First-principles data

Crystal; Symmetry; Functional; Remark; Energy of mixing from HfTeS4 and HfSeS4 in the C2/m structure [meV/atom]
Hf₂TeSeS₈; P1̄, No. 2; r2SCAN+D3(BJ); doubtful: the cell and its end members may not have kept one structure; 4.808